{"compound": "Nb4Fe5Sb4", "space_group": "P-43m", "system": "(100) surface", "method": "r2SCAN meta-GGA", "surface energy σ [J m-2]": 1.85}
{"compound": "La3MnO3PTe", "space_group": "P4/nmm, No. 129", "system": "(001) surface plane", "method": "r2SCAN meta-GGA", "surface energy σ [J m-2]": 0.73}
{"compound": "WO3", "space_group": "P31c", "system": "(10-10) surface", "method": "r²SCAN+rVV10", "remark": "may be polar", "surface energy σ [J m-2]": 2.06}
{"compound": "Fe2Ge", "space_group": "Pbcm, No. 57", "system": "(100) surface plane", "method": "r²SCAN+rVV10", "surface energy σ [J m-2]": 1.34}
{"compound": "Al4CuRh3", "space_group": "P4/mmm, No. 123", "system": "(103) surface plane", "method": "r2SCAN meta-GGA", "surface energy σ [J m-2]": 1.94}
{"compound": "inverse Heusler CoFe2Ge", "system": "(110) surface plane", "method": "r2SCAN meta-GGA", "surface energy σ [J m-2]": 1.85}
{"compound": "Co2KTe2", "space_group": "Cmcm, No. 63", "system": "(110) surface plane", "method": "r2SCAN meta-GGA", "surface energy σ [J m-2]": 0.28}
{"compound": "C2F4O4S", "space_group": "P21/c, No. 14", "system": "(011) surface plane", "method": "r²SCAN+rVV10", "surface energy σ [J m-2]": 0.13}
{"compound": "Co2InTi", "space_group": "P63/mmc, No. 194", "system": "(10-12) surface plane", "method": "r2SCAN meta-GGA", "surface energy σ [J m-2]": 1.71}
{"compound": "F2MgMn2Na2P2", "space_group": "I4/mmm, No. 139", "system": "(101) surface plane", "method": "r2SCAN meta-GGA", "surface energy σ [J m-2]": 1.01}
{"compound": "Mg2Pd6Pt", "space_group": "P42/mnm, No. 136", "system": "(110) surface plane", "method": "r2SCAN meta-GGA", "surface energy σ [J m-2]": 1.61}
{"compound": "Cs5CBr4", "space_group": "P-1", "system": "(101) surface", "method": "r2SCAN meta-GGA", "surface energy σ [J m-2]": 0.15}